First-principles data

- Ti4Os5Ge (R-3m), (11-20)-oriented surface: r²SCAN surface energy γ 2.94 J/m^2
- Mg10Hg2B18O39 (Cm): r²SCAN volume 9.3 A^3/atom
- Ba7B30 (P4/mmm): r²SCAN bulk elastic modulus 72 GPa
- CaFe6Al6 (Immm): r²SCAN volume 14.2 A^3/atom
- CsTa8Ru4S2 (Cmcm): r²SCAN+rVV10 volume 20.2 A^3/atom
- Tm2Ru2Sn (C2/c): r²SCAN (remark: 4f moments left out) net magnetic moment μ 0.00 Bohr magnetons per atom
- RbCu3Te2 (P-3m1): r²SCAN density ρ 4.64 g cm⁻³, signed distance to the hull of all other phases (positive above) 106 meV per atom, energy of cohesion 3.15 eV per atom
- CaBi2MgCdI2Br10 (C2), Pb_Bi: the study of a defect (r²SCAN+rVV10, against HSE06's band edges, with one trapped carrier's self-interaction removed) E_f(defect) at EF = (EV + EC)/2 for the most favorable chemical potentials 0.78 eV
- Co3BeGe2 (Amm2): r²SCAN calculated band-gap energy 0.00 eV
- HfGe4O10 (Pnnm): r²SCAN formation energy from the elements -2.18 eV per atom
- MgGaF5 (C2/c): r²SCAN density ρ 3.81 g cm⁻³, signed distance to the hull of all other phases (positive above) 40 meV per atom, energy of cohesion 4.54 eV per atom
- Fe8AuAl (R3m): r²SCAN net magnetic moment μ 2.13 Bohr magnetons per atom
- Cs3Ta18W12Sn2Sb4 (C2/m): r²SCAN+rVV10 volume 21.4 A^3/atom
- Rb2Sn2O3 (I213), (100) surface: r²SCAN surface energy γ 0.48 J/m^2
- Li8Sr3Ca3CuP3N12 (P21): HSE06 calculated band-gap energy 3.11 eV
- CaRh2ZnP (P4/nmm), (101)-oriented surface: r²SCAN surface energy γ 1.25 J/m^2